Computed values

formula	symmetry	theory	volume [Å³ per atom]
In₆YSr	No. 123	r2SCAN meta-GGA	26.1
Sr3Ni2Zn4	C2/m	r2SCAN meta-GGA	22.9